Calculated properties

Calculations on GaIr$_5$Mg$_2$B$_2$ (#127) with r2SCAN yield an a of 9.402 Å and a c-axis length of 2.923 Å.
With r2SCAN, we obtain for a Ga atom (with a share of the trapped electrons; neighbours O at 1.91, 1.94 and 2.02 Å; nearest metal In at 2.91 Å; 1.58 Å from the defect) at an O vacancy (charge 0; the missing O was bonded to 2 In and 1 Ga; nearest metals Ga at 1.6 Å, In at 2.2 Å, In at 2.6 Å, Ga at 3.0 Å and In at 3.6 Å) in non-crystalline In-Ga oxide of metal composition In:Ga = 3:1 (remark: such values missed their lab check; a learned potential made the glass) a C_Q (e²qQ/h) of ⁷¹Ga of -19.5 MHz and a quadrupolar asymmetry parameter η$_Q$ of 0.82.
Calculations on atomic F adsorbed on bare bixbyite In2O3(111) (coverage 0.56 per nm²) with rev-vdW-DF2//r2SCAN+rVV10 (remark: not checked against measurements) yield an E$_{ad}$ (negative values indicate attraction to the surface) of -2.91 eV and an adsorption energy relative to ½ F$_2$ of -1.73 eV.
With PBE0-D3(BJ)//ωB97X-D3(BJ), we obtain for the gas-phase dissociative ionization e⁻ + ZnMe(SiMe3) → ZnMe⁺ + SiMe3 + 2 e⁻ (remark: not checked against measurements) a thermochemical threshold at 0 K of 10.09 eV.
With rev-vdW-DF2, we obtain for the reaction Ti(N(CH3)2)3* → Ti(N(CH3)2)2* + N(CH3)2* on Si-terminated C54-TiSi2(111) (remark: this method puts whole depositions too far uphill) a ΔE$_{rxn}$ (species adsorbed separately) of -0.34 eV.
With harmonic transition-state theory on RPBE//rev-vdW-DF2, we obtain for the elementary step C$_2$H$_6$* → 2CH$_3$* on the Cu(111) surface a log10 of the backward rate constant in site⁻¹ s⁻¹ at 300 °C and unit coverages of -0.6 and a log10 of the fraction of gas-phase collisions with the surface that lead to reaction at 300 °C of -30.7.
With r2SCAN+rVV10, we obtain for an unsupported w-AlN(0001) film (P6_3mc, 10 cation layers) (2×2 cell, with 1 × (N³⁻ added on the positive face and N³⁻ taken off on the negative face) per 33 Å² cell) (remark: not checked against measurements) a mean nearest-neighbor cation–anion distance in cation layer 7 from the polarization's positive face of 1.887 Å, a mean nearest-neighbor cation–anion distance in cation layer 8 from the polarization's positive face of 1.887 Å, a mean nearest-neighbor cation–anion distance in cation layer 9 from the polarization's positive face of 1.882 Å and a mean nearest-neighbor cation–anion distance in cation layer 10 from the polarization's positive face of 1.817 Å.
Calculations on the surface reaction Al(N(CH$_3$)$_2$)2(ads) → Al(N(CH$_3$)$_2$)(ads) + N(CH$_3$)$_2$(ads) on RhAl(110) with Al/Rh termination with optB88-vdW//rev-vdW-DF2 (remark: the same calculation in rev-vdW-DF2 missed its lab check) yield an activation energy from the adsorbed reactant of 0.82 eV.